Q: What does r2SCAN+rVV10, from the Fermi surface give for Li$_{4}$ZnSi$_{2}$ (lithium zinc silicide) [R$\bar{3}$m]?
A: The ⟨ω$_{p}$⟩ is 3.16 eV.